compound; space group; system; functional; remark; result
α-cristobalite SiO2(101) with 4.9 NH2 per nm²; -; etch step (*O)3Si(NH2) + HF(g) + HF(g) → (*O)3SiF + HF(g) + NH3(g) (HF replacing NH2, with a second HF as the proton's relay), 1.63 nm² cell; transition-state theory on RPBE//r2SCAN+rVV10; "r2SCAN+rVV10 missed its lab check on barriers; the surface is metastable, as it has a lower form"; "log10 of the rate constant of crossing the barrier in s⁻¹ (from the adsorbed state, 25 °C) -3.5; log10 of the rate constant of crossing the barrier in s⁻¹ (from the adsorbed state, 250 °C) 3.7; log10 of the rate constant of crossing the barrier in s⁻¹ (from the adsorbed state, 600 °C) 7.6"
Al(acac)I2 adsorbed on Al-terminated Ni2Al3(10-11); -; acac: acetylacetonate; rev-vdW-DF2; some starts fell apart, so it may be short-lived; "shortest bond from adsorbate C to surface Al 2.21 Å; shortest bond from adsorbate O to surface Al 1.92 Å; shortest bond from adsorbate I to surface Al 2.94 Å; longest C-C bond length within the adsorbate 1.51 Å; longest Al-O bond length within the adsorbate 1.82 Å; longest C-O bond length within the adsorbate 1.49 Å"
interstitial S in the subsurface of Al/Co-terminated CoAl(110); -; 1.5 S atoms/nm², most stable site 2.15 to 4.3 Å deep; rev-vdW-DF2; "magnetic, but relaxed without spin; metastable, as a structure with a displaced host atom lies lower"; "largest displacement of a host atom 1.17 Å; strain energy of the host lattice 3.69 eV"
surface-hydroxylated m-ZrO2(001) (7.5 OH_br/nm²); -; "surface Zr atom (bonded to 6 O, and to N of the adsorbate; 1.0 Å below the adsorbate-free surface's top heavy atom) beside the adsorbed product of the step O-H* + Zr(NEtMe)4 → O-Zr(NEtMe)3* + HNEtMe, coverage 0.93 per nm²"; HSE06 ΔSCF on r2SCAN+rVV10 geometries; "its lab check passed, but had no case like this; its calibration, in a metal, may not carry over; the product may have lower forms; less sure for a transition metal in a compound"; core-level Zr 3d5/2 binding energy (from the vacuum level of the adsorbate-free surface, calibrated to one measured line) 186.62 eV
TiO2(101) (anatase, clean surface); -; "surface Ti atom (bonded to 5 O, and to S of the adsorbate; 0.8 Å below the adsorbate-free surface's top heavy atom) beside intact adsorbed BuSH, coverage 0.86 per nm²"; r2SCAN ΔSCF on r2SCAN+rVV10 geometries; "its lab check passed, but had no case like this; less sure for a transition metal in a compound"; "core-level Ti 2p3/2 binding-energy shift (relative to the substrate's own line) -0.15 eV; initial-state part of the Ti 2p3/2 shift (relative to the substrate's own line) -0.24 eV; final-state (screening) part of the Ti 2p3/2 shift (relative to the substrate's own line) 0.09 eV"
rutile SnO2; -; Ga_Sn-V_O complex, charge +2, spin 1/2, about Cs symmetry, nucleus: Ga with 5 O at 1.84 to 2.19 Å, part of the defect, 2.19 Å from the atom with the most spin; DD-PBE0 on HSE06 geometries; -; "quadrupole coupling eQVzz/h of ⁶⁹Ga 38.3 MHz; net spin on the atom (in its Voronoi cell) -0.008 electrons"
surface reaction SiH2Cl2_ad → SiH2Cl_ad + Cl_ad on Si-terminated WSi2(112) (tetragonal phase) in the presence of 6.4 coadsorbed Br per nm²; -; 1.24 nm² cell; RPBE//rev-vdW-DF2; "the surface itself rearranges; the layer rearranges into a higher form than its reference, and a lower one may exist; the layer has a lower arrangement that the search missed"; reverse activation barrier from the separately adsorbed products 1.72 eV
Ge(100)-(2×1) with 0.5 ML OH and 0.5 ML H (one of each on every dimer, OH all on one side of the row); -; band of the symmetric C-H stretch of CH3 bonded to Si (3 modes per cell) at the reacting site after the step O-H* + SiMe3(NMe2) → O-SiMe3* + HNMe2, 1.3 nm² cell; r2SCAN+rVV10; "not checked against measurements; the product may have lower forms"; infrared intensity (per cell, field normal to the surface) 2.0 km/mol
hydroxylated α-Al2O3(0001) surface with 15.3 bridging OH groups per nm²; -; "band of the bend of OH bonded to two Al (mixed with the bend of OH bonded to two Al and Zn; the 4th highest in wavenumber of 4 such; one mode per cell) at the reacting site after the step O-SiMe3* + ZnEt2 → O-ZnEt* + SiMe3Et (earlier: SiMe3(NMe2) binds at O-H and loses NMe2 as HNMe2), 1.4 nm² cell"; rev-vdW-DF2; "such values missed their lab check in r2SCAN+rVV10; the product may have lower forms; less sure, as it couples to atoms that were held"; harmonic wavenumber 648 cm-1
elementary step CCHCC* → CCHC* + C* on the Si-terminated HfSi(210) slab (lattice axes b < c < a); -; -; optB88-vdW//rev-vdW-DF2; "not checked against measurements; the surface itself rearranges"; reaction energy (each species adsorbed separately) 0.20 eV
HCOOH* → HCOO* + H* on Ru(10-15) with 2.2 trimethylenemethane units per nm² preadsorbed; -; 1.35 nm² cell, tmm: trimethylenemethane; RPBE//rev-vdW-DF2; "the layer has a lower arrangement that the search missed; the barrier may be too high, as the path starts above the reactants' lowest state; counts from the reactant's rearranged layer; the top may be too high, as its layer is in a higher form than the reactant's; the search may have missed a lower arrangement of the layer; any barrier to entering the layer is left out"; energy of the transition state relative to the gas-phase reactant 0.05 eV
monoclinic HfO2(001) bearing 7.6 bridging OH per nm² (hydroxylated); -; "reaction O-H* + O-BCl2* → (O)2BCl* + HCl (later ligand exchange; following O-H* + BCl3 → O-BCl2* + HCl; the grafted B is bonded to two O of the surface), 1.06 nm² cell"; r2SCAN+rVV10; the initial surface has a lower form; "highest occupied level of the slab (before the step, relative to vacuum) -7.47 eV; lowest unoccupied level of the slab (before the step, relative to vacuum) -3.07 eV"
diamond cubic Si; Fd-3m; Zn on Si's site next to interstitial Si, net spin 0 μB at charge +2 and 1 μB at charge +1; r²SCAN; "it has rearranged away from the named sites; such values missed their lab check"; emission width at 0 K (electron capture at charge +2) 0.04 eV
ordered Hf0.5Zr0.5O2; Pc; Al_Hf-H_i complex, polar orthorhombic phase, Hf and Zr in alternate (001) planes, charge -1, spin 1/2, about C1 symmetry; PBEsol on HSE06 geometries; this charge is never the stable one; "net spin on all the Al atoms 0.00 electrons; net spin on all the H atoms 0.00 electrons; net spin on all the Hf atoms 0.13 electrons; net spin on all the O atoms 0.30 electrons; net spin on all the Zr atoms 0.56 electrons"
gas-phase dissociative ionization Pt(CO)3(py) + e⁻ → Pt(CO)3⁺ + C5H5N + 2 e⁻; -; py: pyridine; r2SCAN-D4//ωB97X-D3(BJ); not checked against measurements; thermochemical threshold energy at 0 K 9.15 eV
amorphous phase of In-Ga-Zn-O with 10:1:1 cation stoichiometry; -; "O atom (bonded to 4 In; 3.98 Å from the defect) at interstitial H (charge -1; as H on metal; nearest metals Zn at 1.8 Å, In at 1.9 Å, In at 2.9 Å, In at 3.3 Å and In at 3.4 Å)"; LAK on r2SCAN geometries; "such values missed their lab check; a learned potential made the glass; the structure isn't a minimum in HSE06; usually not the lowest form at this charge; the sign means little, as η is near 1"; quadrupole coupling C_Q of ¹⁷O -1.54 MHz